Calculated properties

tetragonal thorium scandium rhodium boride (ThScRh$_{8}$B$_{8}$) in P$\bar{4}$m2, No. 115 was studied in DFT-r2SCAN, where its formation energy per atom equals -0.60 eV per atom.